DFT results

crystal, space group, method, wire-grid polarization extinction ratio (PER) at 365 nm [dB], wire-grid pass-axis transmission (365 nm) [%]
Sr5Rh14B10, Fmmm, "Meep, on r²SCAN", 24.1, 65
monoclinic FeAsO4, -, "Meep, on r²SCAN with the gap of HSE06", 0.0, 96